Formula & Symmetry & Functional & Remark & ΔEf [eV per atom] \\
\hline
intermetallic Li4Eu4GaSn3 & P63mc, #186 & PBE+U & - & -0.45 \\
intermetallic WTa5Al2 & P-4m2, #115 & RPA@r2SCAN & - & -0.09 \\
calcium lead selenide Ca3PbSe4 & Imma, #74 & DFT-r2SCAN & - & -1.90 \\
indium tantalum niobium oxide In2TaNbO8 & P2, #3 & WC & doubtful: it includes the strain energy of another functional's geometry & -2.38 \\